Computed values

amorphous SiO$_2$ with 4.1 OH per 100 Å² of surface, reaction O-[C4H12NSi]* + Mo(NtBu)2(NMe2)2 → O-Mo(NtBu)2(NMe2)* + [C4H12NSi]NMe2 (Mo(NtBu)2(NMe2)2 = bis(tert-butylimido)bis(dimethylamido)molybdenum) at a full inhibitor layer of bis(dimethylamino)dimethylsilane (bound by SiMe2(NMe2)2 + H* → SiC4H12N* + C2H7N; 2.1 per nm²), less one molecule per cell,, in-plane cell area 1.45 nm², pressure of the gas 10 Pa; transition-state theory on HSE06-D3(BJ)//r2SCAN+rVV10 (remark: not checked against measurements; one patch of a glass that a learned potential made; the reference layer relaxed to a lower form; the slab has a lower form; with estimated vibrations); log10(k/s⁻¹) from the adsorbed state at 250 °C: -9.4
amorphous Si3N4 with 4.3 NH2 and 4.3 NH per nm², reaction N-H* + Si2Cl6 → N-SiCl3* + SiHCl3, 1.16 nm² cell, gas at 10 Pa; transition-state theory on optB88-vdW//r2SCAN+rVV10 (remark: r2SCAN+rVV10 missed its lab check on sticking probabilities; a higher saddle may lie on the way; includes a surface proton's move; its edge-sharing tetrahedra may be unusually reactive; one patch of a glass that a learned potential made; the slab has a lower form; with estimated vibrations); log10(k/s⁻¹) from the adsorbed state at 250 °C: 6.2